CaZnGe (space group P63/mmc), (10-10) surface, ending in 2 Ca over ZnGe by r2SCAN → work function 2.5 eV
L12 Cu3Ag (space group Pm-3m), (110) surface, ending in half a plane of Cu over CuAg by r2SCAN → work function 4.5 eV
ordered NiGe0.75Si0.25 (space group P21/m), (100) slab, outermost layer 2 Ge, subsurface Ni by r2SCAN → work function 4.7 eV
Ni5P2 (space group P63cm), (10-11) slab, outermost layer Ni, subsurface NiP, Ni and P by r2SCAN → work function 4.7 eV
Mg4RhPd (space group P4/mmm), (001) slab, outermost layer Mg, subsurface Rh by r2SCAN → work function 3.1 eV
NaYbS2 (space group R-3m), (0001) slab, outermost layer a half layer of Na, subsurface S by r2SCAN → work function 3.2 eV
Sc3Se2S (space group Immm), (011) slab, outermost layer a half layer of Sc, subsurface Se by r2SCAN → work function 2.8 eV
Cr3GaC (space group Pm-3m), (111) slab, outermost layer a half layer of C, subsurface Cr3Ga by r2SCAN → work function 4.9 eV
MnCo3 (space group P-6m2), (10-10) slab, outermost layer MnCo, subsurface 2 Co by r2SCAN → work function 4.3 eV
LaPd2Ga2 (space group P4/nmm), (100) slab, outermost layer LaPd2Ga2, subsurface LaPd2Ga2 by r2SCAN → work function 3.9 eV
Sc2RuAu (space group P4/mmm), (100) slab, outermost layer a half layer of RuAu, subsurface 2 Sc by r2SCAN → work function 3.9 eV
Sc4AsTe3 (space group Cmmm), (110) slab, outermost layer a half layer of Te, subsurface 2 Sc by r2SCAN → work function 4.5 eV
Zr6InSn (space group P-6m2), (0001) slab, outermost layer Zr3In, subsurface Zr3Sn by r2SCAN → work function 4.1 eV
V2CrGe (space group P42/mmc), (101) slab, outermost layer 2 Ge, subsurface VCr by r2SCAN → work function 4.9 eV
ScTiN2 (space group R-3m), (0001) surface, ending in half a plane of Sc over N by r2SCAN → work function 3.6 eV
Y4CON2 (space group I4/mmm), (101) slab, outermost layer YO, subsurface YN by r2SCAN → work function 1.5 eV
Ba6As2PN (space group P21/c), (011) slab, outermost layer a half layer of Ba, subsurface Ba by r²SCAN+rVV10 → work function 2.8 eV
Hf6CoGa2 (space group P-62m), (0001) surface, ending in Hf3Co over Hf3Ga2 by r2SCAN → work function 3.5 eV
Mg3Ta2Al18 (space group Fd-3m), (111) slab, outermost layer 3 Al, subsurface 3 Al and 6 Al by r2SCAN → work function 4.6 eV
BaNiSn2Ge (space group I4mm), (001) slab, outermost layer a half layer of Ba, subsurface Ge by r2SCAN → work function 2.3 eV
BaRuRhGe2 (space group I-4m2), (103) slab, outermost layer Ru, subsurface Ge by r2SCAN → work function 3.6 eV
LaPtSn3 (space group Cmmm), (001) slab, outermost layer PtSn2, subsurface LaSn by r2SCAN → work function 4.7 eV
NbRh (space group P4/mmm), (001) slab, outermost layer Nb, subsurface Rh by r2SCAN → work function 4.7 eV
CoNi7 (space group P-6m2), (0001) slab, outermost layer CoNi3, subsurface 4 Ni by r2SCAN → work function 5.1 eV